First-principles data

Calculations on the (11-20) surface of Al2NP (space group R3m) (5.2 Å film) with DFT-PBEsol yield an electron affinity of 4.44 eV.
With PET-MAD-S 1.6+D3(BJ) (machine-learned potential), we obtain for Nb2Br5Cl3 (space group Cm) a cell volume per atom of 27.5 A^3/atom.
With EAM (force field), we obtain for the (11-20) surface of AgCuAl2 (space group No. 160) (4.3 Å film) a surface energy per unit area of 1.29 J/m^2.
With DFT (r2SCAN), we obtain for the (10-10) surface of wurtzite GaP (6.7 Å film) an electron affinity of 3.77 eV. In the lab, GaP (F-43m) shows an electron affinity of 4 eV (300 K).
With DFT-PBEsol, we obtain for the (010) surface of Ir3Rh (space group C2/m) (4.1 Å film) an average distance from each atom to its closest neighbor of 2.537 Å, a distance between the top and bottom atomic planes of the slab of 2.514 Å and a shortest interatomic distance of 2.475 Å.
Calculations on a neutral vacancy on the selenium sublattice (site 4 of 5) in CdZn4Se5 (space group No. 8) (30-atom cell, from the pure elements) with PBE+D3(BJ) (remark: doubtful: it includes the strain energy of another functional's geometry) yield an E_f of 3.42 eV.
With HSE06@PBE, we obtain for the (10-10) surface of Cd3Se2Te (space group P63mc) (7.6 Å film) a calculated E_g^dir of 1.758 eV.
With DFT-PBE, we obtain for the (101) surface of Bi2O2Se (space group No. 139) (7.4 Å film) (remark: doubtful: it includes the strain energy of another functional's geometry) a surface energy per unit area of 0.45 J/m^2.